Crystal	Symmetry	Case	Functional	Remark	Result	observed
Zr8C3N5	Cm, #8	point defect V_Zr^{0} (site 3 of 8), 48-atom cell	GGA-PBEsol	-	DOS near EF (about ±0.4 eV) 0.222 states/eV per atom	-
La5PAs4(010) surface	Immm, #71	12.2 Å film	r²SCAN	-	E_vac − E_CBM 3.70 eV	-
In7P2As4Sb	P1, #1	point defect V_As^{0} (site 3 of 4), 42-atom cell, from the pure elements	DFT-LDA	doubtful	defect formation energy 2.35 eV	-
VTiN2	P4/mmm, #123	-	RPA@PBEsol	doubtful: it includes the strain energy of another functional's geometry	energy of mixing ΔE_mix (reference states: TiN and VN, both in space group Fm-3m) -2.176 meV/atom	-
ZnAuYLa	P4mm, #99	-	PET-MAD-S 1.6 (machine-learned potential)	-	average volume per atom 24.6 A^3/atom	-
antimony sulfobromide	Pnma, #62	point defect Sb_S^{0}, 24-atom cell	HSE06+D3(BJ)	-	theoretical largest energy gap near the Fermi level 1.386 eV; theoretical electronic gap between occupied and empty levels 0.000 eV	undoped SbSBr (SbSI type, Pnma): band gap 2.22 eV
MgZnSSe	Cm	-	vdW-DF2	-	theoretical largest energy gap near the Fermi level 2.175 eV; theoretical electronic gap between occupied and empty levels 2.175 eV	-
Ni4W	C2/m, #12	-	r2SCAN+rVV10	-	net magnetization 0.50 μB/atom	-
Co2IrRu2	R3m, #160	-	r²SCAN	doubtful	isotropic shear modulus μ (Hill approximation) 145.7 GPa; E_VRH 362.5 GPa; elastic stiffness c11 487.2 GPa; elastic stiffness c12 128.3 GPa; elastic stiffness c13 108.0 GPa; elastic stiffness c33 460.9 GPa	-
ZnCaBa4	-	(101)-cut slab, about 8 Å thick (on the ordered crystal's own axes), with La for the outermost Ba	r²SCAN	-	workfunction 2.67 eV	-
Nb2TaKRb2O9	P3m1, #156	-	N12	-	electron band mass 0.89 mₑ	-
NaLiO2	P63/mmc	-	GGA-PBEsol	-	elastic stiffness c13 26.17 GPa; elastic stiffness c33 137.3 GPa; elastic stiffness c44 31.48 GPa; νH 0.237; polycrystalline longitudinal sound velocity 6.821 km s⁻¹; speed of sound (shear waves, polycrystal) 4.004 km s⁻¹	-
Nb4Te7S	P3m1, #156	-	r2SCAN+D3(BJ)	-	ρ_calc 7.075 g/cm3; mean nearest-neighbour (NN) spacing 2.671 angstrom; lattice parameter a 7.367 angstrom; average bond length from Te to its 3 closest atoms 2.821 angstrom; average bond length from S to its 3 closest atoms 2.445 angstrom	-
La6IrTe2	P31m	neutral Ir-on-Te antisite, 27-atom cell, from the pure elements	GGA-PBEsol	-	defect formation energy 3.01 eV	-
Sr4STe2Se	Cmmm, #65	-	GGA-PBEsol	-	average volume per atom 32.4 A^3/atom	-
SnW4S10	Cm, #8	-	PET-OMat-S+D3(BJ) (machine-learned potential)	without LO-TO splitting	top zone-centre optical mode 417 cm-1	-
AuPd3La2Sb4	C222, #21	point defect Si_Sb (site 2 of 3), 1 in 12	SG4	-	DOS near EF (about ±0.4 eV) 0.362 states/eV per atom	-
VCsN2	Fd-3m, #227	point defect Cs_i^{0}, 32-atom cell, from the pure elements	AM05	doubtful: it includes the strain energy of another functional's geometry	defect formation energy 5.23 eV	-
Mn6GeGa	Amm2, #38	-	DFT-LDA	-	net magnetization 1.03 μB/atom	-
CoSrGe2	R-3m, #166	point defect V_Ge^{0}, 32-atom cell	r²SCAN	-	average displacement of first-nearest-neighbor atoms away from the defect site -0.043 angstrom; greatest distance moved by any host atom 0.115 angstrom	-
BaRu2O8	C2/m	(110) surface, 4.7 Å film	DFT-LDA	-	net magnetization 0.18 μB/atom	-
Fr5Br4I	Immm, #71	-	r²SCAN	-	E_form -1.99 eV atom⁻¹	-
InFeMn2N	P4/mmm, #123	point defect V_In^{0}, 30-atom cell, from the pure elements	HSE	doubtful: it includes the strain energy of another functional's geometry	defect formation energy 0.55 eV	-
Ga2NiCa(110) surface	Cmcm, #63	7.4 Å film	SG4	doubtful: it includes the strain energy of another functional's geometry	surface energy 1.29 J/m²	-
InZn2Au2	I4/mmm, #139	-	r²SCAN	-	DOS near EF (about ±0.4 eV) 0.310 states/eV per atom	-
Hg2Ba(110) surface	Imma, #74	6.5 Å film	r²SCAN	-	mean nearest-neighbour (NN) spacing 3.203 angstrom; z_max − z_min of the slab's atomic positions 5.747 angstrom; min. internuclear distance 3.050 angstrom	-
CaBi2F8	-	(100) film, about 8 Å thick (on the ordered crystal's own axes)	HSE	-	E_vac − E_CBM 3.58 eV	-
SrInAlS4	P4/nbm	-	HSE	-	bulk modulus B0 35 GPa	-
Sn6AuPd3(11-20) surface	R-3m, #166	4.4 Å film	r²SCAN	-	surface energy 0.70 J/m²	-
Zn4PdHf	P4/mmm, #123	-	r²SCAN	-	average volume per atom 15.2 A^3/atom	-
Bi3Hf2Cu	P-4m2, #115	point defect Hf_i^{0}, 24-atom cell, from the pure elements	GGA-PBEsol	-	defect formation energy 1.36 eV	-
AlCdSbSe(11-20) surface	R3m, #160	6.5 Å film	mBEEF	-	E_vac − E_CBM 4.35 eV	-